Simulation summary

CaSnS$_{2}$F (space group P4/nmm, tetragonal) by r2SCAN+rVV10 → Ca-projected mean phonon frequency 209 1/cm, Sn-projected mean phonon frequency 114 1/cm, S-projected mean phonon frequency 197 1/cm, F-projected mean phonon frequency 290 1/cm
Ag$_{2}$CdGeTeSe$_{3}$ (space group Cm, monoclinic) by r2SCAN+rVV10 → mean vibrational frequency 122 1/cm, Debye temperature from the mean lattice vibrational frequency 235 K, maximum phonon gap width Δω$_{max}$ 46 1/cm, phonon zero-point energy E$_{ZP}$ 22.8 meV/atom, constant-volume specific heat capacity at 298 K 0.251 kJ/(kg K)
RbLiNpCl$_{6}$ (space group P$\bar{3}$1c, trigonal) by r2SCAN+rVV10 → Rb-projected mean phonon frequency 70 1/cm, Li-projected mean phonon frequency 231 1/cm, Np-projected mean phonon frequency 100 1/cm, Cl-projected mean phonon frequency 148 1/cm
Cs$_{3}$Ga$_{2}$F$_{9}$ (space group P6$_{3}$/mmc, hexagonal) by r2SCAN → Cs-projected mean phonon frequency 64 1/cm, Ga-projected mean phonon frequency 246 1/cm, F-projected mean phonon frequency 282 1/cm